Calculated properties

| Formula | System | Method | Remark | Result |
|---|---|---|---|---|
| decomposition of adsorbed CH2C(C)CH to adsorbed CH2CC and adsorbed CH on Ru(0001) with 3.9 preadsorbed O atoms per nm² | periodic surface cell of 1.02 square nanometres | optB88-vdW//rev-vdW-DF2 | the same calculation in rev-vdW-DF2 missed its lab check on clean surfaces' barriers | activation barrier relative to the adsorbed reactant 0.80 eV; Ea of the reverse step, with the products adsorbed apart as the reference 1.04 eV; transition-state energy relative to that on the clean surface, both referenced to the gas phase 0.77 eV |
| decomposition of surface-bound CH3C(O)2CHC(CH)O to surface-bound CH3C(O)2CHC(C)O and hydrogen adatom on Mo(110) | - | rev-vdW-DF2 | this method missed its lab check | activation barrier relative to the adsorbed reactant 0.86 eV |
| Ir(CH2CHCH2)3* → Ir(CH2CHCH2)2* + CH2CHCH2* on Ir(111) | - | rev-vdW-DF2 | this method missed its lab check; only an estimate, as no saddle converged | activation barrier relative to the adsorbed reactant 0.15 eV; apparent activation barrier, referenced to the gas-phase reactant -1.21 eV |
| dissociation of adsorbed CH3CHCH2 into adsorbed CH2CHCH2 and H on CH3C-precovered Rh(111) (4.0 CH3C per nm²) | periodic surface cell of 1.01 square nanometres | optB88-vdW//rev-vdW-DF2 | the same calculation in rev-vdW-DF2 missed its lab check on clean surfaces' barriers | activation barrier relative to the adsorbed reactant 0.49 eV; Ea of the reverse step, with the products adsorbed apart as the reference 0.88 eV; transition-state energy relative to that on the clean surface, both referenced to the gas phase 0.21 eV |
| the reaction CHCHO* → CHCO* + H* on Cu(111) | - | RPBE//rev-vdW-DF2 | - | activation barrier relative to the adsorbed reactant 0.86 eV |
| the reaction C2H5* → CH3CH* + H* on Si-terminated C49-TiSi2(021) (axes a < c < b) | - | optB88-vdW//rev-vdW-DF2 | the same calculation in rev-vdW-DF2 missed its lab check | activation barrier relative to the adsorbed reactant 0.96 eV |
| reaction Mo(N(CH3)2)4* → Mo(N(CH3)2)3* + N(CH3)2* on Si-terminated tetragonal MoSi2(112) | - | rev-vdW-DF2 | this method missed its lab check; the path may rise further; the barrier may be too low, as DFT didn't follow the whole path; only an estimate, as no saddle converged | activation barrier relative to the adsorbed reactant 0.43 eV; apparent activation barrier, referenced to the gas-phase reactant -1.28 eV |
| cleavage of the Al–N(CH3)2 bond in Al(N(CH3)2)(acac)* to form Al(acac)* and N(CH3)2* on Al/Ni-terminated NiAl(110) | acac: acetylacetonate | RPBE//rev-vdW-DF2 | - | activation barrier relative to the adsorbed reactant 0.91 eV |
| the reaction Ta(NH)F2* → TaF2* + NH* on N-terminated ε-TaN(10-11) | - | RPBE//rev-vdW-DF2 | the saddle has no imaginary mode on a rigid slab | activation barrier relative to the adsorbed reactant 0.76 eV |